First-principles data

Formula & Space group & System & Theory & Vacuum work function [eV] \\
\hline
Sc$_{6}$Rh$_{5}$Ge(001) & #71 & film thickness 20.5 Å & HSE03 & 3.75 \\